Formula	Space group	Method	Result
Cs3AcF7	Cm	DFT (r2SCAN)	electric field gradient (EFG) V_zz at actinium nuclei 26.8 ×10²¹ V/m²; electric field gradient asymmetry η at the actinium nucleus 0.65
CaCuAs2	Cmcm, orthorhombic	DFT (r2SCAN)	electric field gradient (EFG) V_zz at calcium nuclei 1.24 ×10²¹ V/m²; electric field gradient asymmetry η at the calcium nucleus 0.10; magnitude of e²qQ/h at the Ca site 1.23 MHz; highest Ca NQR frequency 0.262 MHz; electric field gradient (EFG) V_zz at copper nuclei 2.79 ×10²¹ V/m²; electric field gradient asymmetry η at the copper nucleus 0.53